Calculated properties

r²SCAN run on TaIr5 (Cmmm), (010) surface, 11.6 Å film finished: mean nearest-neighbour (NN) spacing = 2.666 angstrom, distance between the top and bottom atomic planes of the slab = 9.494 angstrom, minimum interatomic distance = 2.631 angstrom
r²SCAN run on rhombohedral F6 K1 Rh1 (#166), (11-20) slab, 11.3 Å thick finished: mean nearest-neighbour (NN) spacing = 1.982 angstrom, distance between the top and bottom atomic planes of the slab = 10.29 angstrom, minimum interatomic distance = 1.856 angstrom
r²SCAN run on monoclinic In1 La8 Mg2 (#12), (001) slab, 15.2 Å thick finished: mean nearest-neighbour (NN) spacing = 3.359 angstrom, distance between the top and bottom atomic planes of the slab = 13.64 angstrom, minimum interatomic distance = 3.242 angstrom
PBEsol run on B2 Ta3, (101) thin film, approximately 9 Å thick, with V on the outermost Ta sites finished: mean nearest-neighbour (NN) spacing = 2.164 angstrom, thickness excluding van der Waals radii = 7.609 angstrom, shortest interatomic distance between a substituted site and the remainder of the film = 2.184 angstrom
HSE06 run on monoclinic Ca2 O4 Si1 (#15), (001) slab, 5.9 Å thick finished: mean nearest-neighbour (NN) spacing = 1.816 angstrom, distance between the top and bottom atomic planes of the slab = 4.861 angstrom, minimum interatomic distance = 1.622 angstrom
r²SCAN run on monoclinic As1 Ni5 (#12), (110) slab, 12.2 Å thick finished: mean nearest-neighbour (NN) spacing = 2.336 angstrom, distance between the top and bottom atomic planes of the slab = 10.52 angstrom, minimum interatomic distance = 2.287 angstrom
r²SCAN run on tetragonal Al2 Ti3 Zn1 (#123), (110) slab, 7.9 Å thick finished: mean nearest-neighbour (NN) spacing = 2.745 angstrom, distance between the top and bottom atomic planes of the slab = 5.933 angstrom, minimum interatomic distance = 2.690 angstrom
PBEsol run on orthorhombic Mg1 Ni1 Tb1 (#63), (110) slab, 10.4 Å thick finished: mean nearest-neighbour (NN) spacing = 2.639 angstrom, distance between the top and bottom atomic planes of the slab = 9.715 angstrom, minimum interatomic distance = 2.481 angstrom
r²SCAN run on tetragonal Ir2 Ni1 (#139), (001) slab, 16.2 Å thick finished: mean nearest-neighbour (NN) spacing = 2.574 angstrom, distance between the top and bottom atomic planes of the slab = 14.22 angstrom, minimum interatomic distance = 2.542 angstrom
HSE06 run on Hg2ZnS3 (Cmc21), (010) surface, 10.5 Å film finished: mean nearest-neighbour (NN) spacing = 2.374 angstrom, distance between the top and bottom atomic planes of the slab = 8.844 angstrom, minimum interatomic distance = 2.235 angstrom
r²SCAN run on tetragonal As2 Pd1 Y1 (#129), (100) slab, 12.0 Å thick finished: mean nearest-neighbour (NN) spacing = 2.603 angstrom, distance between the top and bottom atomic planes of the slab = 11.30 angstrom, minimum interatomic distance = 2.342 angstrom
PBEsol run on Pt1 Rh1, (10-11) thin film, ~9 Å thick ({533} of the parent cubic lattice), outermost Pt replaced by Co finished: mean nearest-neighbour (NN) spacing = 2.600 angstrom, thickness excluding van der Waals radii = 8.224 angstrom, shortest interatomic distance between a substituted site and the remainder of the film = 2.485 angstrom